{"formula": "amorphous InGaZnO4 (cooled at 270 K/ps)", "case": "O atom (bonded to 1 In and 3 Zn at 1.89 to 2.11 Å), defect-free, quenched sample 7", "xc": "r2SCAN with semicore states", "remark": "such values missed their lab check; a learned potential made the glass", "¹⁷O NMR quadrupolar coupling parameter C_Q [MHz]": -2.11}